{"formula": "monoclinic HfO2", "sg": "P21/c", "case": "Ni on Hf's site, charge +1, spin 1/2, about C1 symmetry, nucleus: Ni with 6 O at 1.84 to 2.06 Å, part of the defect, 1.95 Å from the atom with the most spin", "xc": "HSE06 hybrid DFT", "remark": "transition-metal guests' couplings missed their lab check; a lower, rearranged state exists; the ground state is unsure; much of the isotropic part may be the PAW potential's error; the orbital term is left out, and may be large", "⁶¹Ni isotropic hyperfine coupling constant a_iso [MHz]": 17.1}
{"formula": "wurtzite zinc oxide", "case": "Ni-on-Zn substitution, charge +1, spin 3/2, about C3v symmetry, nucleus: Ni with 4 O at 1.86 to 1.87 Å, part of the defect and with the most spin", "xc": "PBEsol on HSE06 geometries", "remark": "transition-metal guests' couplings missed their lab check; much of the isotropic part may be the PAW potential's error; the orbital term is left out, and may be large", "⁶¹Ni isotropic hyperfine coupling constant a_iso [MHz]": 46.5}
{"formula": "4H-silicon carbide", "sg": "P6₃mc, No. 186", "case": "Ni interstitial, 4H polytype, charge +2, spin 1, about C3v symmetry, nucleus: Ni with 6 C at 2.08 to 2.26 Å and 6 Si at 2.15 to 2.56 Å, part of the defect and with the most spin", "xc": "PBEsol on HSE06 geometries", "remark": "transition-metal guests' couplings missed their lab check; much of the isotropic part may be the PAW potential's error; the orbital term is left out, and may be large", "⁶¹Ni isotropic hyperfine coupling constant a_iso [MHz]": 36.9}
{"formula": "wurtzite GaN", "sg": "P63mc", "case": "interstitial Ni, charge +2, spin 1, about C3v symmetry, nucleus: Ni with 6 N at 2.08 to 2.33 Å and 6 Ga at 2.29 to 2.63 Å, part of the defect and with the most spin", "xc": "DD-PBE0 on HSE06 geometries", "remark": "transition-metal guests' couplings missed their lab check; much of the isotropic part may be the PAW potential's error; the orbital term is left out, and may be large", "⁶¹Ni isotropic hyperfine coupling constant a_iso [MHz]": 61.1}